Computed values

Q: What does r2SCAN on r2SCAN+rVV10 geometries give for an I atom (in I3Ti; bonded to Ti; accepting an H bond from O; one of 3 alike) of the adsorbed product of the step O-H* + TiI4 → O-TiI3* + HI on hydroxylated anatase TiO2(001), with 4.7 terminal OH per nm² (coverage 0.78 per nm²) (remark: the real surface's full reconstruction is left out; the product may have lower forms)?
A: The Bader charge of I (ground state) is -0.49 e, the Bader charge of I (with the core hole, counting its charge) is 0.10 e, the adsorbate's gain of Bader electrons with the core hole (which overstates the charge transfer) is 0.20 and the range of the initial-state I 3d5/2 shifts over the like atoms (highest less lowest) is 0.42 eV.